Calculated properties

formula	space group	case	method	remark	highest phonon wavenumber at q = 0 (without LO–TO splitting) [cm-1]
Ce₂O₂Se	P3̄m1, trigonal	on the lattice of Ce2O2S	GGA-PBEsol	without LO-TO splitting	386
LaAl	Pm3̄m, cubic	-	LDA	without LO-TO splitting	201